{"compound": "ReWON3H2", "space_group": "Pm", "system": "(1 0 0) face", "method": "r2SCAN+rVV10", "remark": "may be polar", "surface energy σ [J/m2]": 4.0}